{"compound": "chd adsorbed on W(110)", "system": "chd: 1,3-cyclohexadiene", "method": "detailed balance with unit sticking on rev-vdW-DF2", "remark": "this method missed its lab check on binding energies", "log10 k_des (s⁻¹) at 200 °C": -11.1, "log10 k_des (s⁻¹) at 300 °C": -6.0, "log10 k_des (s⁻¹) at 400 °C": -2.4}
{"compound": "shorted BaTiO₃-based FeCAP (P4mm phase, (001) orientation) with Rh(001) electrodes", "system": "17 cation planes thick, ending in BaO, fcc Rh strained to fit the film, abrupt single-domain model", "method": "r²SCAN+rVV10", "remark": "the same calculation in HSE06 missed its lab check", "Schottky barrier for electrons ΦBn (P away from the contact) [eV]": 0.36, "electron barrier height for polarization directed toward the interface [eV]": 0.73, "Schottky barrier for holes ΦBp (P away from the contact) [eV]": 1.87, "hole barrier Φh at the interface with positive bound polarization charge [eV]": 1.50}
{"compound": "an isolated pair of neutral B and Hf atoms", "system": "lowest electronic state found, relative to the separate atoms", "method": "scalar-relativistic PBE0", "remark": "not checked against measurements; lacks spin-orbit coupling, which matters here", "pair potential V(r) at r = 0.7 Å [eV]": 184.6, "pair potential V(r) at r = 0.8 Å [eV]": 109.4, "pair potential V(r) at r = 0.9 Å [eV]": 64.68, "pair potential V(r) at r = 1 Å [eV]": 38.40, "pair potential V(r) at r = 1.1 Å [eV]": 23.03, "pair potential V(r) at r = 1.2 Å [eV]": 13.76}
{"compound": "amorphous mixed oxide of indium, gallium and zinc in the atomic proportions 2:1:3", "system": "O atom (bonded to 1 In, 1 Ga and 1 Zn; 3.29 Å from the defect) at an O vacancy (charge 0; the missing O was bonded to 2 In, 1 Ga and 1 Zn; nearest metals Ga at 1.7 Å, In at 2.1 Å, In at 2.4 Å, Zn at 2.7 Å and Zn at 2.9 Å)", "method": "r²SCAN", "remark": "such values missed their lab check; a learned potential made the glass; it may ionize in a larger cell; the sign means little, as η is near 1", "C_Q (e²qQ/h) of ¹⁷O [MHz]": -3.92, "asymmetry parameter η of the electric field gradient tensor": 0.97}
{"compound": "a-Si₃N₄ with an areal density of 4.3 per nm² for NH₂ and 4.3 per nm² for NH", "system": "reaction [C5H7O2]* + RuCp2 → C5H5* + [C5H7O2]Ru(C5H5) (RuCp2 = bis(cyclopentadienyl)ruthenium) at a full inhibitor layer of acetylacetone (enol) (bound by Hacac + NH2* → C5H7O2* + NH3; 3.4 per nm²), 1.16 nm² cell, gas at 10 Pa", "method": "transition-state theory on r²SCAN+rVV10", "remark": "not checked against measurements; from a constrained structure, not a true saddle; its edge-sharing tetrahedra may be unusually reactive; one patch of a glass that a learned potential made; the slab has a lower form; with estimated vibrations", "log10 of the attempt frequency for reaction from the adsorbed state in s⁻¹ at 250 °C": 11.8, "log10 k_fwd (k_fwd in s⁻¹, adsorbed reactant) at 250 °C": -55.5}
{"compound": "monoclinic (P21/c) HfO2 with C on 6.25% of the cation sites", "system": "stress-free, one quasi-random Hf30C2O64 cell", "method": "HSE", "remark": "not checked against measurements", "calculated VBM–CBM gap (counting any defect levels) [eV]": 5.82}
{"compound": "regular Si-N bond near the interface of Si3N4 on Si(001)", "system": "0.5 Å into the Si from interface 1, total charge 0, reaction: Si-N + H2 → Si-H + H-N", "method": "r²SCAN + harmonic transition-state theory", "remark": "one path at one site in one model; only H's modes are counted; no tunnelling; not checked against measurements", "kH/kD for the forward reaction at 125 °C": 2.2, "kH/kD for the forward reaction at 400 °C": 2.1, "hydrogen/deuterium rate ratio of the back reaction at 125 °C": 4.3, "hydrogen/deuterium rate ratio of the back reaction at 400 °C": 2.6}
{"compound": "the gas-phase dissociative ionization e⁻ + ZnMe2(NCMe) → ZnMe(NCMe) + CH3⁺ + 2 e⁻", "system": "NCMe: acetonitrile", "method": "r²SCAN-D4//ωB97X-D3(BJ)", "remark": "not checked against measurements", "0 K thermochemical threshold energy [eV]": 12.91}